Calculations on Si_Ga near the a-Al2O3/a-InGaZnO4 interface (a-InGaZnO4 side of interface 1, d = 2.1 Å) with r2SCAN (remark: one site in one model; shallow levels aren't counted) yield an equilibrium charge state over the entire bandgap of amorphous InGaZnO4 of 1 e. With r2SCAN+rVV10, we obtain for the (101) surface of non-polar orthorhombic (Pbcn) ZrO2 (with water at a chemical potential of -1.0 eV from a free molecule's energy at 0 K, lowest termination found) (remark: this method missed its lab check; the Pbcn crystal isn't quite a minimum) a surface energy of 1.05 J/m². With ωB97M-V//ωB97X-D3(BJ), we obtain for the gas-phase ion-pair formation e⁻ + TiCl(OEt) → TiCl⁻ + OEt⁺ (rearranged) + e⁻ (remark: not checked against measurements) a thermochemical reaction threshold ΔE(0 K) of 9.84 eV. With optB88-vdW//rev-vdW-DF2, we obtain for CsCl-type ruthenium monoaluminide (remark: not checked against measurements) a harmonic ΔG of formation at 200 °C of -0.636 eV atom⁻¹, a harmonic ΔG of formation at 300 °C of -0.633 eV atom⁻¹ and a harmonic ΔG of formation at 400 °C of -0.631 eV atom⁻¹. Calculations on the Ta interstitial in beta-trisilicon tetranitride (P6_3/m) (charge +2, spin 3/2, about S6 symmetry, nucleus: Si with 4 N at 1.72 to 1.74 Å, 4.55 Å from the atom with the most spin, mean of 6 alike) with HSE06 yield an integrated spin magnetization in the atom's Voronoi volume of 0.002 electrons and a d-orbital spin population in the atom's PAW sphere of 0.001 electrons. Calculations on a Ga dangling bond (backed by two Sb and one O) near the interface of Al2O3 on Ga-terminated GaSb(001) (0.2 Å into the GaSb from interface 1, the upper cation-terminated (001) face of GaSb against Al2O3, total charge 0, reaction: Ga• + H2 → Ga-H + H) with r2SCAN + harmonic transition-state theory (remark: one path at one site in one model; the released atom ends up bonded, not free; the products have a lower arrangement; only H's modes are counted; no tunnelling; not checked against measurements) yield a kH/kD for the reverse reaction at 125 °C of 2.4 and a kH/kD for the reverse reaction at 400 °C of 1.8. With HSE06, we obtain for substitutional Mn in Si (elemental silicon) (charge +1, spin 1, about Td symmetry, nucleus: Si with 4 Si at 2.36 Å, 7.69 Å from the atom with the most spin, mean of 12 alike) (remark: may be spin-contaminated; the isotropic part lacks core polarization) an eigenvalue of A(²⁹Si) closest to zero of 0.40 MHz, an intermediate-magnitude principal value of the ²⁹Si hyperfine tensor of 0.48 MHz and a ²⁹Si A-tensor eigenvalue of greatest magnitude of 2.80 MHz. With r2SCAN, we obtain for the Co interstitial in WC (tungsten monocarbide) (P-6m2) (remark: not checked against measurements) a solution energy of Co relative to bulk Co of 5.76 eV. Calculations on the removal of CO from gaseous GeCl2(CO) to leave GeCl2 with r2SCAN-D4//ωB97X-D3(BJ) (remark: not checked against measurements) yield a bond dissociation energy (BDE) at 0 K of 0.14 eV. With r2SCAN+rVV10, we obtain for Ni_2 cluster adsorbed on Cu(100) (lowest-energy structure lying parallel to the surface) a minimum Ni–Ni distance within the cluster of 2.32 Å, a distance to the nearest surface Cu atom of 2.35 Å, a qB(cluster) of -0.09 e, a net spin magnetisation of the cluster by Hirshfeld partitioning of 1.4 μ_B and a metal–support adhesion energy of the whole cluster, with the free cluster held in its adsorbed shape (positive if bound) of 5.53 eV. Calculations on MoO2Br2* on Si-terminated tetragonal MoSi2(112) with O* preadsorbed at 12.1 nm⁻² (surface cell area 1.24 nm²) with rev-vdW-DF2 (remark: the surface itself rearranges; the layer rearranges into a higher form than its reference, and a lower one may exist; it may split as it lands; the layer has a lower arrangement that the search missed; may include a further rebuilding of the surface) yield a shortest adsorbate-to-substrate O–Si bond distance of 1.61 Å, a maximum Mo-Br bond length within the adsorbate of 2.45 Å and a maximum Mo-O bond length within the adsorbate of 1.91 Å. With ωB97M-V//ωB97X-D3(BJ), we obtain for the ionizing collision of an electron with a free RuCl3(NH2) molecule producing RuCl2(NH2) + Cl⁺ + 2e (remark: not checked against measurements) a thermochemical reaction threshold ΔE(0 K) of 15.56 eV. Calculations on Hf(MeCp)2Me(OMe) adsorbed on bare Ru(0001) (undissociated, 0.63 molecules/nm²) with r2SCAN+rVV10 (remark: partly dissociated, with a bond stretched by over 18%; at best metastable, as a reacted form is lower in r2SCAN+rVV10) yield a shortest C(adsorbate)-Ru(surface) bond length of 2.16 Å, a largest Δr(Hf–C) upon adsorption of 0.646 Å, a largest change in carbon-carbon bond length on adsorption of 0.085 Å and a largest Δr(Hf–O) upon adsorption of -0.036 Å. With r2SCAN+rVV10, we obtain for the band of the O-H stretch of weakly hydrogen-bonded OH bonded to two Al (the higher in wavenumber of 2 such; one mode per cell) at the reacting site after the step O-H* + SiMe2(NMe2)2 → O-SiMe2(NMe2)* + HNMe2 on surface-hydroxylated α-Al2O3(0001) with bridge-bonded OH at an areal density of 15.3 nm⁻² (cell area 1.4 nm²) (remark: such values missed their lab check in r2SCAN+rVV10; the product may have lower forms; rough for a hydrogen-bonded group) an anharmonic wavenumber ν̃_anh (Morse approximation) of 3704 cm⁻¹. Calculations on a Zn atom (bonded to 3 O and 1 H; to 4 O without the defect; 1.77 Å from the defect) at an O vacancy holding one H (charge -1; as H on metal; the missing O was bonded to 1 In, 1 Ga and 2 Zn; nearest metals Ga at 1.9 Å, Zn at 2.0 Å, Zn at 2.3 Å, In at 2.9 Å and Zn at 3.5 Å) in a-In–Ga–Zn–O with cation ratio In:Ga:Zn = 1:3:6 with LAK on r2SCAN geometries (remark: such values missed their lab check; a learned potential made the glass; it may ionize in a larger cell; metals trap two of the electrons, and in HSE06 such forms are almost never as stable as charge +1) yield a ⁶⁷Zn quadrupole coupling constant (C_Q) of -27.2 MHz. With r2SCAN with semicore states, we obtain for an In atom (bonded to 5 O at 2.12 to 2.25 Å) in a-In–Ga–Zn–O with cation ratio In:Ga:Zn = 2:1:2 (quenched sample no. 2, free of defects) (remark: such values missed their lab check, which had only other elements; a learned potential made the glass) a C_Q (e²qQ/h) of ¹¹⁵In of -204 MHz. Calculations on Al in place of one Pt atom in the top plane of the Pt(111) surface with rev-vdW-DF2 yield a perpendicular height of aluminum measured from the outermost atoms of the clean surface of -0.11 Å, a Δr(Al) relative to the lattice site of 0.11 Å, a distance from the aluminum atom to its nearest platinum neighbor of 2.68 Å, a Bader charge on Al of 1.85 e and a maximum displacement of the host atoms of 0.04 Å. With rev-vdW-DF2, we obtain for the reaction Ti(HN(CH3)2)(NH)* → Ti(NH)* + HN(CH3)2* on N/Ti-terminated TiN(100) a length of the breaking Ti-N bond in the transition state of 3.61 Å, an imaginary frequency of the transition state (magnitude, rigid slab) of 66 cm⁻¹, a net QTAIM charge on the adsorbate in the transition state of 0.02 e and a zero-point energy contribution to the forward activation barrier of -0.06 eV. Calculations on the reaction H* + H* → H2(g) (recombinative desorption) at neighbouring atoms of two dimers in one row (Ge-H and Ge-H) on H-covered Ge(001) with 2×1 reconstruction, in which the first atom is dimerized with one C atom (2.56 nm² surface cell) with RPBE//r2SCAN+rVV10 (remark: r2SCAN+rVV10 missed its lab check on barriers) yield an activation energy of 1.42 eV and a reverse barrier height with respect to the products in their adsorbed state of 0.37 eV. With PBEsol, we obtain for the band of the O-H stretch of hydrogen-bonded OH bonded to Mo (one mode per cell) at the reacting site after the step O-MoCl4* + H2O → O-MoCl3(OH)* + HCl (earlier: MoCl5 binds at O-H and loses Cl as HCl) on α-cristobalite SiO2(101) with 4.9 single silanols per nm² (1.6 nm² cell) (remark: the product may have lower forms) an average length of the stretching bonds of 1.037 Å. Calculations on an O atom (bonded to 1 Ga and 2 Zn; 2.64 Å from the defect) at an O vacancy (charge 0; the missing O was bonded to 2 Ga and 1 Zn; nearest metals Ga at 1.4 Å, Zn at 1.8 Å, Ga at 2.1 Å, Ga at 3.3 Å and Zn at 3.3 Å) in amorphous Ga-Zn oxide (Ga:Zn = 1:1) with r2SCAN (remark: not checked against measurements; a learned potential made the glass; with the core hole its sign may differ) yield an initial-state O 1s core-level binding energy shift relative to the O average in the defect-free film of -0.24 eV and an initial-state O 1s core-level binding energy shift relative to the same atom in the defect-free structure of 0.04 eV. With HSE06, we obtain for the Al interstitial in ZnInGaO4 (IGZO) (R3m) (remark: the guest may have taken a host atom's site; this charge state isn't settled) a nearest-neighbour Al–O distance, charge state +3 of 1.76 Å. Calculations on interfacial O in the Cu(111)/Al2O3(0001) coincidence interface (alpha polymorph of Al2O3, Al-terminated) (1 solute per 0.72 nm², 13:4 surface unit cell match, twist angle 13.9°, Al2O3 strain -4.2% and -4.2%) with r2SCAN (remark: not checked against measurements; an idealized interface, with no sites tried inside the Al2O3; the cell's two interfaces act on each other across the thin layer; the fracture surfaces are metastable) yield an E_seg^FS, interstitial solute from bulk Cu to the Cu fracture surface (negative = bound) of -2.54 eV. With r2SCAN+rVV10, we obtain for one Cd atom on free-standing monolayer 1H-WS2 with two S vacancies, one in each face and as close as they can be (where it lands, in a periodic sheet of 79 atoms) an E_HOMO vs. vacuum level on the side with the atom of -5.54 eV and a lowest unoccupied eigenvalue aligned to the electrostatic vacuum potential on the atom's side of -4.58 eV.